Simulation summary

Within scalar-relativistic Hartree-Fock, a neutral Na atom interacting with a neutral Pt atom in vacuum (lowest-energy state found, with respect to the isolated atoms) (remark: not checked against measurements; lacks spin-orbit coupling, which matters here) is found to have an E_int at R = 0.9 Å of 160.4 eV, an E_int at R = 1 Å of 101.7 eV, an E_int at R = 1.1 Å of 64.84 eV, an E_int at R = 1.2 Å of 41.84 eV, an E_int at R = 1.3 Å of 27.06 eV and an E_int at R = 1.4 Å of 17.56 eV.
Within scalar-relativistic Hartree-Fock, a neutral Be atom interacting with a neutral Kr atom in vacuum (lowest-energy state found, with respect to the isolated atoms) (remark: not checked against measurements) is found to have an E_int at R = 0.1 Å of 10010.9 eV, an E_int at R = 0.125 Å of 6933.7 eV, an E_int at R = 0.15 Å of 5012.4 eV, an E_int at R = 0.2 Å of 2875.5 eV, an E_int at R = 0.25 Å of 1827.5 eV and an E_int at R = 0.3 Å of 1257.2 eV.
Within scalar-relativistic ωB97M-V, a neutral Mn atom interacting with a neutral Bi atom in vacuum (lowest-energy state found, with respect to the isolated atoms) (remark: not checked against measurements; lacks spin-orbit coupling, which matters here) is found to have an E_int at R = 1 Å of 199.9 eV, an E_int at R = 1.1 Å of 132.5 eV, an E_int at R = 1.2 Å of 88.23 eV, an E_int at R = 1.3 Å of 58.65 eV, an E_int at R = 1.4 Å of 39.30 eV and an E_int at R = 1.5 Å of 26.02 eV.
a neutral Si atom interacting with a neutral Cr atom in vacuum (lowest-energy state found, with respect to the isolated atoms) was studied in scalar-relativistic r2SCAN (remark: not checked against measurements), where its E_int at R = 1 Å equals 63.49 eV, its E_int at R = 1.1 Å equals 39.53 eV, its E_int at R = 1.2 Å equals 24.58 eV, its E_int at R = 1.3 Å equals 15.31 eV, its E_int at R = 1.4 Å equals 9.401 eV and its E_int at R = 1.5 Å equals 5.516 eV.
Within scalar-relativistic LDA, a neutral Sc atom interacting with a neutral Fe atom in vacuum (lowest-energy state found, with respect to the isolated atoms) (remark: not checked against measurements) is found to have an E_int at R = 1.1 Å of 25.16 eV, an E_int at R = 1.2 Å of 11.33 eV, an E_int at R = 1.3 Å of 3.202 eV, an E_int at R = 1.4 Å of -1.237 eV, an E_int at R = 1.5 Å of -3.390 eV and an E_int at R = 1.6 Å of -4.189 eV.
a neutral O atom interacting with a neutral P atom in vacuum (lowest-energy state found, with respect to the isolated atoms) was studied in scalar-relativistic ωB97M-V (remark: not checked against measurements), where its E_int at R = 0.8 Å equals 67.95 eV, its E_int at R = 0.9 Å equals 34.10 eV, its E_int at R = 1 Å equals 14.58 eV, its E_int at R = 1.1 Å equals 3.667 eV, its E_int at R = 1.2 Å equals -2.167 eV and its E_int at R = 1.3 Å equals -5.032 eV.
a neutral Li atom interacting with a neutral Bi atom in vacuum (lowest-energy state found, with respect to the isolated atoms) was studied in scalar-relativistic CCSD(T) (remark: not checked against measurements; lacks spin-orbit coupling, which matters here), where its E_int at R = 2.2 Å equals -0.689 eV and its E_int at R = 2.4 Å equals -1.171 eV.
Within scalar-relativistic ωB97M-V, a neutral Cu atom interacting with a neutral Ge atom in vacuum (lowest-energy state found, with respect to the isolated atoms) (remark: not checked against measurements) is found to have an E_int at R = 0.25 Å of 9544.0 eV, an E_int at R = 0.3 Å of 6258.7 eV, an E_int at R = 0.35 Å of 4196.7 eV, an E_int at R = 0.4 Å of 2835.0 eV, an E_int at R = 0.45 Å of 1985.8 eV and an E_int at R = 0.5 Å of 1441.3 eV.
an isolated pair of neutral Mn and Pt atoms (lowest electronic state found, relative to the separate atoms) was studied in scalar-relativistic PBE0 (remark: not checked against measurements; lacks spin-orbit coupling, which matters here), where its E_int at R = 1 Å equals 145.6 eV, its E_int at R = 1.1 Å equals 88.82 eV, its E_int at R = 1.2 Å equals 54.27 eV, its E_int at R = 1.3 Å equals 33.29 eV, its E_int at R = 1.4 Å equals 20.66 eV and its E_int at R = 1.5 Å equals 11.89 eV.
a neutral Co atom interacting with a neutral Os atom in vacuum (lowest-energy state found, with respect to the isolated atoms) was studied in scalar-relativistic r2SCAN (remark: not checked against measurements; r2SCAN's free Co atom has a configuration that isn't the lowest in CCSD(T); lacks spin-orbit coupling, which matters here), where its E_int at R = 1 Å equals 135.0 eV, its E_int at R = 1.1 Å equals 79.19 eV, its E_int at R = 1.2 Å equals 45.71 eV, its E_int at R = 1.3 Å equals 25.88 eV, its E_int at R = 1.4 Å equals 14.27 eV and its E_int at R = 1.5 Å equals 7.371 eV.
Within scalar-relativistic MP2, a neutral Kr atom interacting with a neutral Sb atom in vacuum (lowest-energy state found, with respect to the isolated atoms) (remark: not checked against measurements) is found to have an E_int at R = 0.9 Å of 354.1 eV, an E_int at R = 1 Å of 228.6 eV, an E_int at R = 1.1 Å of 153.0 eV, an E_int at R = 1.2 Å of 104.9 eV, an E_int at R = 1.3 Å of 72.95 eV and an E_int at R = 1.4 Å of 50.98 eV.
Within scalar-relativistic r2SCAN, an isolated neutral Ne–Ne atom pair (lowest-energy state found, with respect to the isolated atoms) (remark: this method missed its lab check on noble gases' repulsion below 80 eV) is found to have an E_int at R = 0.1 Å of 7646.8 eV, an E_int at R = 0.125 Å of 5365.9 eV, an E_int at R = 0.15 Å of 3960.5 eV, an E_int at R = 0.2 Å of 2396.4 eV, an E_int at R = 0.25 Å of 1569.9 eV and an E_int at R = 0.3 Å of 1060.8 eV.